[HSE03] C2 Hf1 Si1 (P1): theoretical largest eigenvalue gap in the neighborhood of the Fermi level = 1.284 eV, theoretical electronic gap between occupied and empty levels = 1.284 eV